DFT results

Formula & Space group & System & Functional & Remark & Result \\
\hline
the reaction BN* → B* + N* on Mo(110) & - & - & rev-vdW-DF2 & this method missed its lab check & intrinsic activation energy of the surface step, from the adsorbed reactant 1.37 eV \\
gas-phase dissociative electron attachment e⁻ + BH(NEt2) → BH⁻ + NEt2 & - & - & CCSD(T)//ωB97X-D3(BJ) & not checked against measurements & reaction threshold energy from thermochemistry at 0 K 4.40 eV \\
bare W(110) versus amorphous Si3N4 with 4.3 NH2 and 4.3 NH per nm² & - & initial uptake of tris(tert-butoxy)(hydroxy)silane with no inhibitor, precursor at 10 Pa & transition-state theory on rev-vdW-DF2//r2SCAN+rVV10 (no better than guessing on published processes) & this method missed its lab check on sticking probabilities; first steps on ideal surfaces, not a film's selectivity; one patch of a glass that a learned potential made; the limits are for a further step that takes 1 s or no time; the slab has a lower form; this approach missed its lab check on selectivity; uptake on Si3N4 may be too low & lower limit of log_10[R_uptake(W(110))/R_uptake(Si3N4)] at 250 °C 3.2; lower limit of log_10[R_uptake(W(110))/R_uptake(Si3N4)] at 350 °C 3.8; upper limit of the common logarithm of the uptake rate on W(110) divided by that on Si3N4, 250 °C 5.5; upper limit of the common logarithm of the uptake rate on W(110) divided by that on Si3N4, 350 °C 7.8 \\
bare NiSi(010), in the setting Pnma, whose b is the shortest axis & - & surface Si atom (bonded to 4 Ni and Si, and to Sn of the adsorbate; level with the adsorbate-free surface's top heavy atom) beside intact adsorbed SnCl4, coverage 0.89 per nm² & RPBE ΔSCF on r2SCAN+rVV10 geometries & its lab check passed, but had no case like this; the thin slab distorts; the surface is metastable, as it has a lower form; partly dissociated, with a bond stretched by over 18%; at best metastable, as a reacted form is lower & Si 2p3/2 core-level binding energy (CLBE, Fermi-level reference, aligned to one measured peak) 99.51 eV; Si 2p3/2 BE shift from the substrate signal -0.16 eV \\
amorphous phase of In-Ga-Zn-O with 1:3:6 cation stoichiometry & - & O atom (bonded to 4 Zn; 2.83 Å from the defect) at an O vacancy holding two H (charge 0; as two H on metals; the missing O was bonded to 1 In, 1 Ga and 2 Zn; nearest metals Ga at 1.8 Å, Zn at 1.8 Å, Zn at 2.5 Å, In at 2.9 Å and Zn at 3.5 Å) & LAK on r2SCAN geometries & such values missed their lab check; a learned potential made the glass; includes a lasting rearrangement of the glass & ¹⁷O NMR quadrupolar coupling parameter C_Q 1.71 MHz \\
O vacancy in an O-enriched stack of monoclinic HfO2(010) between Mo(110) electrodes, 5.6 extra O per nm² & - & site coordinated to 2 Hf and 1 Mo, 1.9 Å from the electrode's surface plane at interface 1, 9.4×10¹³ cm⁻² & LAK & one site in one model; not checked against measurements & defect formation energy for electrons exchanged with the electrode Fermi level, with respect to O2 molecules 4.81 eV; gettering energy of this site's O into interior interstitial sites of the electrode (negative = favorable) 4.15 eV; relocation energy of oxygen from this site to the nearest interface (negative if favorable) 1.00 eV \\
ordered Hf0.5Zr0.5O2 & No. 7 & pair made of a Si dopant on a Hf site and an O vacancy (Si_Hf–V_O), polar orthorhombic phase, Hf and Zr in alternate (001) planes, charge -2, on the O site with 2 Hf at 2.04 to 2.13 Å and 1 Zr at 2.17 Å, atom: O with 1 Si at 1.74 Å, 1 Hf at 2.08 Å and 1 Zr at 2.37 Å, 1.7 Å from the defect & DFT (r2SCAN) & - & net Bader charge on O in the ground state -1.51 e; Δq_Bader(O) relative to the pristine bulk -0.19 e \\
a-Si3N4 surface bearing 4.3 NH2 groups and 4.3 NH groups per nm² & - & reaction [C2F3O2]* + Hf(NMe2)4 → NMe2* + [C2F3O2]Hf(NMe2)3 (Hf(NMe2)4 = tetrakis(dimethylamido)hafnium) at a full inhibitor layer of CF3COOH (bound by CF3COOH + NH2* → C2O2F3* + NH3; 3.4 per nm²), supercell area of 1.16 nm² & r2SCAN+rVV10 & not checked against measurements; its edge-sharing tetrahedra may be unusually reactive; one patch of a glass that a learned potential made; the slab has a lower form & energy change of reaction from isolated reactants to adsorbed products -1.45 eV; reaction energy from the separated reactants to the separated products -0.96 eV \\
Si(OEt)4 adsorbed on α-cristobalite SiO2(101) with 4.9 Si-CH3 per nm² & - & molecular adsorption, coverage 0.61 nm⁻² & ωB97M-V//r2SCAN+rVV10 & not checked against measurements & E_slab+ads − E_slab − E_ads,free -0.70 eV \\
amorphous phase of In-Ga-Zn-O with 1:4:1 cation stoichiometry & - & O atom (neighbours Ga at 1.82 Å (which has 3 O), Ga at 1.86 Å (5 O), In at 2.11 Å (6 O); 3.04 Å from the defect) at an O vacancy (charge +1; the missing O was bonded to 1 Ga and 2 Zn; nearest metals Ga at 1.8 Å, Zn at 2.0 Å, Zn at 2.3 Å, Ga at 3.2 Å and Ga at 3.5 Å) & LAK on r2SCAN geometries & not checked against measurements; a learned potential made the glass; this form is never the stable one in HSE06 & contact hyperfine parameter for O-17 -46.3 MHz; principal ¹⁷O HFCC (smallest in magnitude) -39.7 MHz; oxygen-17 principal hyperfine parameter A of intermediate magnitude -40.0 MHz; ¹⁷O hyperfine tensor eigenvalue of greatest magnitude -59.3 MHz \\
Cu thermal ALD process [CuCl]3/N2H4 on Cu(111) & - & doses: 10 Pa for 2 s then 100 Pa for 10 s, with 5 s purges & a mean-field microkinetic model on r2SCAN+rVV10//rev-vdW-DF2 (worse than guessing on published processes) & this model missed its lab check; growth may be false or begin too cold, as the functionals may put it too far downhill; self-limited growth & net areal density of Cu atoms added per cycle at 300 °C 0.90 atoms/nm²; net areal density of Cu atoms added per cycle at 400 °C 5.5 atoms/nm² \\
the gas-phase ligand exchange Rh(CH2CHCH2)3 + BH3 → RhH(CH2CHCH2)2 + BH2CH2CHCH2 & - & - & ωB97X-D3(BJ) & - & reacting Rh-C bond length in reactant 1 2.13 Å; Mayer bond order of the first reactant's reacting rhodium–carbon bond 1.77; Hirshfeld partial charge on the Rh atom of the first reactant 0.39 e; R_B–H (reacting bond in reactant 2) 1.20 Å; Mayer bond order of the reacting B-H bond in the second reactant 0.98; B Hirshfeld charge (reactant 2) 0.18 e \\
third transition state in the aqueous cleavage of the Si-Si bond of Si(OH)2-Si on an edge of a ten-atom cage cut from silicon and capped with H, as on a (100) face (a cluster model of silicon) by HF2⁻ & - & 3 further explicit waters, etchant at 1 mol/L, associative path; at this point: 3 H transfers & B3LYP-D4/C-PCM & - & r(Si–Si_leaving) 4.163 Å; absolute value of the imaginary frequency 1081 cm^-1 \\
reaction MnI3(g) + e⁻ → MnI2⁺(g) + I(g) + 2e⁻ & - & - & r2SCAN-D4//ωB97X-D3(BJ) & not checked against measurements; includes a large, rough spin-orbit shift & reaction threshold energy from thermochemistry at 0 K 10.32 eV \\
surface decomposition of SiBrCl* to SiBr* + Cl* on the Si termination of tetragonal-phase MoSi2(112) & - & - & optB88-vdW//rev-vdW-DF2 & not checked against measurements; the surface itself rearranges & reaction energy with each species adsorbed separately -0.21 eV \\
an antiparallel bilayer of ZrS2 on GaSe in AbbA CbA stacking & - & sites lettered from the bottom, anions in capitals, strained to a common lattice & rev-vdW-DF2 & not checked against measurements & VBM energy with the top-side vacuum level set to zero -6.031 eV; conduction-band minimum (CBM) measured from the upper-surface vacuum level -5.432 eV \\
bare TiN(100) & - & reaction MoO2Br2 → MoO2Br* + Br* at a full inhibitor layer of bis(dimethylamino)dimethylsilane (bound by SiMe2(NMe2)2 → SiC4H12N* + C2H6N*; 1.1 per nm²), 1.78 nm² cell & r2SCAN+rVV10 & not checked against measurements & energy change of reaction from isolated reactants to adsorbed products -4.31 eV \\
amorphous InGaZnO4 & - & O atom (bonded to 2 Ga and 1 Zn; 3.49 Å from the defect) at an O vacancy holding one H (charge +1; as H on metal; the missing O was bonded to 1 In and 3 Zn; nearest metals Zn at 1.8 Å, Zn at 2.0 Å, In at 2.2 Å, Zn at 2.6 Å and Ga at 3.3 Å) & DFT (r2SCAN) & not checked against measurements; a learned potential made the glass; without the cell's charged background, about 0.2 eV higher per unit of positive charge; with the core hole its sign may differ & initial-state O 1s core-level shift (CLS) from the mean O binding energy in the defect-free film 0.13 eV; initial-state O 1s core-level binding energy shift relative to the same atom in the defect-free structure 0.05 eV \\
conversion of H2O and SiH(OH)(GeH3)2 to Si(OH)2(GeH3)2 and H2 in an aqueous medium & - & non-ionized species at 1 mol·L⁻¹ in pure water, solvent not modeled explicitly & ωB97M-V/C-PCM//B3LYP-D4 & checked against only a few measurements & Gibbs free energy change for the reaction at 25 °C -83.6 kJ/mol \\
gaseous Si(tBu)Cl2 & - & name: (tert-butyl)dichlorosilicon & ωB97X-D3(BJ) & - & energy of zero-point vibrations 3.431 eV \\
the reaction Pt(cyclo[CCHCHCHCH])(CH3)3* → Pt(CH3)3* + cyclo[CCHCHCHCH]* on Si-terminated PtSi(011) (axes b < a < c) & - & - & optB88-vdW//rev-vdW-DF2 & this method puts whole depositions too far uphill & reaction energy with each species adsorbed separately -0.41 eV \\
sapphire (Al2O3) & - & pair made of a F dopant on an O site and a F dopant on an O site (F_O–F_O), charge -2, atom: F with 3 Al at 1.77 to 2.31 Å, 1 F at 2.13 Å and 3 O at 2.18 to 2.27 Å, part of the defect & PBEsol ΔSCF on r2SCAN geometries & such values missed their lab check, which had only other elements & F 1s binding energy minus that of fluorine substituting for oxygen in charge state +1 -4.38 eV \\
elementary step CH2CH(CH)O* + * → CH2CHO* + CH* on Ir(111) & - & - & rev-vdW-DF2 & - & C–C separation in the transition state of the bond undergoing scission 1.89 Å; modulus of the imaginary harmonic frequency of the transition structure on a rigid slab 568 cm^-1; net Bader charge of the adsorbate at the transition state -0.62 e; E_ZPE(TS) − E_ZPE(IS) -0.08 eV \\
AuCaCd & No. 62 & r2SCAN-relaxed structure, b < a < c & PBEsol + Boltzmann transport with a constant mean free path & not checked against measurements & transverse orbital magnetoresistance Δρ/ρ at Bλ = 100 T nm (averaged over three axes) 3.2 %; transverse orbital magnetoresistance Δρ/ρ at Bλ = 1000 T nm (averaged over three axes) 59 %; longitudinal orbital MR ratio [ρ(B) − ρ(0)]/ρ(0) at Bℓ = 100 T nm, three-axis mean 1.4 %; longitudinal orbital MR ratio [ρ(B) − ρ(0)]/ρ(0) at Bℓ = 1000 T nm, three-axis mean 21 % \\